Calculated properties

IrPd3Si4 (Pm) / LDA / electronic DOS in a window of about ±0.2 eV centered on the Fermi energy 0.239 states/eV per atom
K2PbBrF6 (Fm-3m) / LDA / electronic DOS in a window of about ±0.2 eV centered on the Fermi energy 0.707 states/eV per atom
HfCrN₂ (P6̄m2) / r²SCAN+rVV10 (remark: doubtful) / electronic DOS in a window of about ±0.2 eV centered on the Fermi energy 0.343 states/eV per atom
Cd₅Sn (R32) / LDA / electronic DOS in a window of about ±0.2 eV centered on the Fermi energy 0.399 states/eV per atom